Computed values

Formula & Case & Method & Remark & Transition level above valence band of In0.5Ga0.5As (0/-1) [eV] \\
\hline
arsenic dangling bond (backed by two gallium atoms and one indium atom) with added hydrogen near the interface of In$_{0.5}$Ga$_{0.5}$As(110) with Al$_{2}$O$_{3}$ & 1.0 Å inside In$_{0.5}$Ga$_{0.5}$As from its lower (110) interface with Al$_{2}$O$_{3}$ (interface 2) & HISS & one site in one model; one charge is only metastable; a lower structure may be missing; the same calculation in HSE06 missed its lab check & 1.56 \\